We ran r²SCAN on an O atom (bonded to 3 In and 1 Zn; 3.78 Å from the defect) at interstitial H (charge -1; as H on metal; nearest metals Zn at 1.6 Å, Zn at 1.7 Å, Zn at 2.7 Å, In at 2.9 Å and Zn at 3.2 Å) in amorphous In-Zn-O with In:Zn = 1:3 (remark: such values missed their lab check; a learned potential made the glass; usually not the lowest form at this charge; includes a lasting rearrangement of the glass) and found that its nuclear quadrupole coupling constant C_Q of ¹⁷O is 2.23 MHz and its ηQ is 0.78.

When an O atom (bonded to 2 Ga and 2 Zn; 3.74 Å from the defect) at an O vacancy with one H 4.0 Å away (charge -1; as H on metal; the missing O was bonded to 1 Ga and 2 Zn; the metals nearest to the vacant site are Zn at 1.4 Å, Zn at 1.7 Å, Ga at 2.1 Å, Ga at 3.1 Å and Zn at 3.2 Å) in amorphous Ga-Zn-O with Ga:Zn = 1:2 is calculated with HSE06 on r2SCAN geometries (remark: such values missed their lab check; a learned potential made the glass; metals trap two of the electrons, and in HSE06 such forms are almost never as stable as charge +1), the nuclear quadrupole coupling constant C_Q of ¹⁷O is -3.99 MHz.

When an O atom (bonded to 2 Ga and 1 Zn at 1.81 to 2.07 Å) in amorphous indium gallium zinc oxide with an atomic ratio of In:Ga:Zn = 1:4:1 (defect-free, quenched sample 5) is calculated with LAK on r2SCAN geometries (remark: such values missed their lab check; a learned potential made the glass), the nuclear quadrupole coupling constant C_Q of ¹⁷O is -4.46 MHz.

We ran r²SCAN on an O atom (bonded to 3 In and 1 Zn; 3.49 Å from the defect) at interstitial H (charge -1; as a hydroxyl; nearest metals Zn at 2.2 Å, Zn at 2.4 Å, In at 2.5 Å, Zn at 2.7 Å and In at 2.7 Å) in amorphous indium gallium zinc oxide with an atomic ratio of In:Ga:Zn = 5:1:6 (remark: such values missed their lab check; a learned potential made the glass; it may ionize in a larger cell; metals trap two of the electrons, and in HSE06 such forms are almost never as stable as charge +1) and found that its nuclear quadrupole coupling constant C_Q of ¹⁷O is -3.39 MHz and its ηQ is 0.12.